Computed values

Compound & Space group & Method & Result \\
\hline
Sn2Co2YLaC & Cm, no. 8 & DFT-r2SCAN & interband part of Im ε(ω) at a photon energy of 0.5 eV 34; interband part of Im ε(ω) at a photon energy of 0.75 eV 23; interband part of Im ε(ω) at a photon energy of 1 eV 17; interband part of Im ε(ω) at a photon energy of 1.25 eV 20; interband part of Im ε(ω) at a photon energy of 1.5 eV 20; interband part of Im ε(ω) at a photon energy of 2 eV 16 \\
Zr4CN3 & R-3m, no. 166 & DFT-r2SCAN & interband part of Im ε(ω) at a photon energy of 3 eV 2.5; interband part of Im ε(ω) at a photon energy of 5 eV 7.4 \\